Task: estimate the optB88-vdW result for LiTaTe2 (P6_3/mmc, no. 194) (remark: doubtful).
Answer: electron band mass 0.47 m_e

Task: estimate the MS-B86bl result for NiFe (Pm-3m, no. 221).
Answer: net magnetization 1.8 μB/atom
Experiment gives Fe0.5Ni0.5 (alloy, Fm-3m) a saturation moment per atom of 1.56 μB (single crystal, 300 K, disordered, volume magnetization).